First-principles data

Calculations on Ti4ZnN2 (No. 63) with r2SCAN meta-GGA yield a r2SCAN plasma frequency of 3.05 eV, a line resistivity at 8 nm linewidth and 300 K (square cross-section, r2SCAN) of 28.1 μΩ-cm, an electrical resistivity due to phonon scattering at 77 K, calculated with Ziman's formula and the r2SCAN functional of 2.44 μΩ-cm, a τ_Drude (300 K, r2SCAN) of 17.6 fs, a r2SCAN phonon-limited TCR at 300 K of 0.425 % per K and a ρ_max/ρ_min over crystal directions of 3.35.
With r2SCAN meta-GGA, we obtain for Pt3Si (Pnma) a r2SCAN plasma frequency of 2.86 eV, a line resistivity at 8 nm linewidth and 300 K (square cross-section, r2SCAN) of 58.2 μΩ-cm, a resistivity due to phonon scattering at 77 K, calculated with Ziman's formula of 7.57 μΩ-cm, a τ_Drude (300 K, r2SCAN) of 16.5 fs, a r2SCAN phonon-limited TCR at 300 K of 0.348 % per K and a resistivity anisotropy ρ_max/ρ_min (r2SCAN) of 1.66.
With r2SCAN meta-GGA, we obtain for Pd5Te6 (No. 12) a r2SCAN plasma frequency of 4.30 eV, a line resistivity at 8 nm linewidth and 300 K (square cross-section, r2SCAN) of 80.0 μΩ-cm, an electrical resistivity due to phonon scattering at 77 K, calculated with Ziman's formula and the r2SCAN functional of 14.79 μΩ-cm, a Drude transport lifetime τ_tr at T = 300 K of 3.92 fs, a r2SCAN phonon-limited TCR at 300 K of 0.342 % per K and a resistivity anisotropy ρ_max/ρ_min (r2SCAN) of 1.17.
Calculations on Y4Ir7Ge6 (Im-3m) with the bands' velocities (r2SCAN, with PBEsol's spin-orbit correction) yield a r2SCAN plasma frequency of 2.42 eV.
Calculations on NiRh2Zn3 (P-3m1) with r2SCAN meta-GGA yield a r2SCAN plasma frequency of 5.60 eV, a line resistivity at 8 nm linewidth and 300 K (square cross-section, r2SCAN) of 16.2 μΩ-cm, an electrical resistivity due to phonon scattering at 77 K, calculated with Ziman's formula and the r2SCAN functional of 0.88 μΩ-cm, a τ_Drude (300 K, r2SCAN) of 30.1 fs, a r2SCAN phonon-limited TCR at 300 K of 0.357 % per K and a ρ_max/ρ_min over crystal directions of 1.25.